HSE06 hybrid DFT run on Li15Mg3N7 (P3m1) finished: computed least direct gap = 0.16 eV
r2SCAN meta-GGA run on TlSc3Zr2N4 (P6_3/mmc) finished: volume = 13.8 Å³ per atom
r2SCAN+rVV10 run on CsY8Zr2Co2Ni6Bi8Te4 (Pm) finished: volume = 26.5 Å³ per atom
r2SCAN meta-GGA run on HfTi2CN2 (Immm) finished: magnetic moment = 0.00 μB per atom
r2SCAN meta-GGA run on CuP15 (P-1), no spin finished: formation energy = -0.05 eV per atom
r2SCAN meta-GGA run on La2AlP3 (Pnma) finished: formation energy = -1.42 eV per atom
r2SCAN meta-GGA run on MnCoSi2 (P21) finished: computed band gap = 0.00 eV
r2SCAN+rVV10 run on (1 0 2) Pt2GaAl surface (P2_1) finished: surface energy = 1.81 J/m²
DFT (PBEsol) run on (3 2 1) cubic hafnium(IV) nitride surface finished: surface energy = 2.22 J/m²
r2SCAN meta-GGA run on Zr5Ga4Si (Cmcm) finished: volume = 18.9 Å³ per atom
r2SCAN+U run on NiTi13Ge2O32 (Immm) finished: bulk modulus = 236 GPa
r2SCAN+rVV10 run on Bi3O2Se3 (I4/mmm) finished: volume = 22.6 Å³ per atom
HSE06 hybrid DFT run on Zn8Ge3SiO16 (P2) finished: computed band gap = 3.83 eV
r2SCAN meta-GGA run on NdMgSi2 (I4_1/amd) finished: shear modulus = 57 GPa, Young's modulus = 138 GPa
r2SCAN meta-GGA run on Mn3Al2Si4 (C222), interstitial hydrogen (remark: may include the filling of a band) finished: binding energy of one added H atom = -1.05 eV
r2SCAN meta-GGA run on Hf2ZrOs4Ir2Al2Si (P-3m1) finished: computed least direct gap = 0.73 eV